Simulation summary

According to r2SCAN, Ti$_{2}$W$_{5}$Tc in P4/mmm, #123 has a magnetization M of 0.00 μ_B/atom.

According to r²SCAN+U, Ni$_{2}$CoMnO$_{6}$ in R3, #146 has a magnetization M of 0.20 μ_B/atom.